| Formula | Symmetry | Case | Theory | Remark | Result |
|---|---|---|---|---|---|
| Al/Ni-terminated NiAl(110) with adsorbed NH₂ | - | - | rev-vdW-DF2 | this method missed its lab check | formation energy with NH₃(g) and H₂(g) as reference states -0.45 eV |
| H interstitial near the amorphous HfO₂/amorphous In₂O₃ interface | - | on the a-HfO₂ side, 5.4 Å from interface 2, bonds: 1 O at charge +1, 2 Hf at charge -1, Fermi level at the valence band maximum of a-In₂O₃, chemical potential from H₂ molecules | DFT (r2SCAN) | one site in one model; not checked against measurements | formation energy (q = +1) -2.26 eV; formation energy (q = 0) 2.34 eV; formation energy (q = -1) 3.10 eV |
| monoclinic ZrO₂, space group P21/c, doped with dysprosium (12.5% of cation sites) and containing 3.12% compensating oxygen vacancies | - | relaxed lattice parameters and positions (zero stress), one Zr₂₈Dy₄O₆₂ SQS, no configurational averaging | r2SCAN+rVV10 | not checked against measurements | ε∞ (mean) 4.73 |
| hexagonal Au₂InGa₂ | P6₃/mmc | at the r2SCAN equilibrium geometry | PBEsol + Boltzmann transport with a constant mean free path | the same calculation in r2SCAN missed its lab check | nH(295 K) from the magnitude of the mean Hall coefficient 17.0 ×10²² cm⁻³; Hall mobility at 295 K normalized to a 1 nm mean free path 0.303 cm² V⁻¹ s⁻¹ |
| clean Co(0001) surface | - | C atom (in C10H9Ru; bonded to H, 2 C and Ru; one of 9 alike) of reacted RuCp2 (split into C10H9Ru (on Co) and H (on Co)), coverage = 1.19/nm2 | r2SCAN ΔSCF on r2SCAN+rVV10 geometries | not checked against measurements; other products may be lower; the hole is probably overscreened in this small cell; a charge-transfer final state, so the main line may lie higher | C 1s core-electron binding energy shift (ΔCEBE) from C attached to H, 2 C and Ru in an isolated RuCp2 molecule after adding the work function of the surface without adsorbate 0.00 eV; final-state (screening) part of the C 1s shift (relative to C bonded to H, 2 C and Ru in gaseous RuCp2, after adding the adsorbate-free surface's work function) -1.65 eV |
| gas-phase dissociation NiPr2⁺ (rearranged) → NiPr⁺ (rearranged) + iPr | - | parent molecule: diisopropylaminyl radical | ωB97M-V//ωB97X-D3(BJ) | not checked against measurements | E_diss at 0 K 4.36 eV |
| amorphous InZnO_x (In/Zn = 1/3) | - | In atom (with a share of the trapped electrons; neighbours O at 2.17, 2.18, 2.18 and 2.28 Å; nearest metal Zn at 2.86 Å; 1.93 Å from the defect) at an O vacancy (charge 0; the missing O was bonded to 2 In and 2 Zn; nearest metals Zn at 1.6 Å, Zn at 1.8 Å, In at 1.9 Å, In at 2.8 Å and Zn at 2.9 Å) | HSE06 ΔSCF on r2SCAN geometries | not checked against measurements; a learned potential made the glass | ΔBE(In 3d) relative to the In mean in the defect-free film 0.03 eV |
| rearranged F-bearing amorphous Al₂O₃ surface in which 5.4 O atoms per nm² have each been replaced by 2 F | - | 1.11 nm² surface cell | r2SCAN+rVV10 | a rebuilt layer, which a real surface needn't reach; one patch of a glass that a learned potential made | back-bond scission count per cell 2 |
| the gas-phase reaction GeH3(SMe) → GeH3 + SMe | - | - | a collision-limit estimate on PBE0-D3(BJ) | not checked against measurements | log10 of an upper bound on the high-pressure rate constant in s⁻¹ at 200 °C -15.5; log10 of an upper bound on the high-pressure rate constant in s⁻¹ at 300 °C -9.7; log10 of an upper bound on the high-pressure rate constant in s⁻¹ at 400 °C -5.7 |
| gas-phase ion-pair formation e⁻ + SbH2(tBu) → SbH2⁻ + tBu⁺ + e⁻ | - | - | r2SCAN-D4//ωB97X-D3(BJ) | not checked against measurements | thermodynamic energy threshold E_thr at 0 K 7.27 eV |
| amorphous GaZnO_x (Ga/Zn = 1/5) | - | O atom (of a hydroxyl; neighbours Ga at 1.91 Å (which has 4 O), Zn at 2.02 Å (4 O), Zn at 2.21 Å (4 O); H at 1.015 Å; 1.01 Å from the defect) at interstitial H (charge -1; as a hydroxyl; nearest metals Zn at 2.2 Å, Ga at 2.3 Å, Zn at 2.5 Å, Zn at 2.6 Å and Zn at 2.7 Å) | HSE06 on r2SCAN geometries | such values missed their lab check; a learned potential made the glass; metals trap two of the electrons, and in HSE06 such forms are almost never as stable as charge +1; includes a lasting rearrangement of the glass; the sign means little, as η is near 1 | NQCC C_Q for ¹⁷O 4.73 MHz; EFG asymmetry parameter η 0.87 |
| amorphous oxide with a metal composition of In:Ga:Zn = 1:1:2 | - | Zn atom (bonded to 4 O; 2.48 Å from the defect) at interstitial H (charge -1; as a hydroxyl; nearest metals Ga at 2.3 Å, Zn at 2.4 Å, Zn at 2.5 Å, Zn at 2.5 Å and In at 3.1 Å) | LAK on r2SCAN geometries | such values missed their lab check; a learned potential made the glass; it may ionize in a larger cell; metals trap two of the electrons, and in HSE06 such forms are almost never as stable as charge +1 | zinc-67 quadrupolar coupling C_Q -25.1 MHz |
| the reaction CH3C* → CH3* + C* on Si-terminated hexagonal MoSi2(10-11) | - | - | rev-vdW-DF2 | - | C–C separation in the transition state of the bond undergoing scission 2.00 Å; magnitude of the imaginary frequency at the transition state in the rigid-slab approximation 496 1/cm; net Bader charge on the adsorbate in the activated complex -2.04 e; change in forward activation energy on including zero-point energy -0.08 eV |
| one adsorbed Al atom at a B-type step (triangular microfacet) of Al(111) with an alternating Al–Sb step edge | - | - | r2SCAN+rVV10 | this method missed its lab check on metal adatoms; the added element's arrangement is assumed; one such structure, met by chance | adsorption energy vs. the gas-phase atom in the incorporated or restructured geometry -4.276 eV |
| an isolated pair of neutral Al and P atoms | - | lowest electronic state found, classical scattering by the repulsive part of the potential, by centre-of-mass energy | scalar-relativistic LDA | not checked against measurements | elastic momentum-transfer cross section Qm at 100 eV 2.68 Å²; elastic momentum-transfer cross section Qm at 300 eV 1.44 Å²; elastic momentum-transfer cross section Qm at 1000 eV 0.669 Å²; elastic momentum-transfer cross section Qm at 3000 eV 0.265 Å² |
| dissociation of adsorbed Ta(NH₃)I₂ to adsorbed TaI₂ and NH₃ on N-terminated ε-TaN(10-11) | - | - | optB88-vdW//rev-vdW-DF2 | this method puts whole depositions too far uphill | energy of reaction with all species adsorbed separately -0.23 eV |